When the etch reaction MgF2(s) + 2 NMe3(g) → MgF2(NMe3)2(g) of MgF2(s) (P42/mnm) is calculated with HSE06-D3(BJ)//r2SCAN+rVV10 (remark: only r2SCAN+rVV10 has a lab check's verdict), the net reaction energy per atom removed is 1.78 eV.
When the reaction Zr* + 4 F* + 3 CH4(g) → Zr vacancy + ZrF(CH3)3(g) + 3 HF(g) at a top Zr atom (originally bonded to 6 F; already out on the surface, 6.4 Å from its lattice site) on fluorinated monoclinic ZrO2(-111), with 18.0 F per nm² (in a rebuilt form of the surface, 1.33 nm² cell) is calculated with r2SCAN+rVV10 (remark: this method missed its lab check on which materials etch; the last uptake includes an O atom's return to its site; the surface has many rebuilt forms, and lower ones may exist; the surface is metastable, as it has a lower form), the net reaction energy per atom removed is 9.96 eV.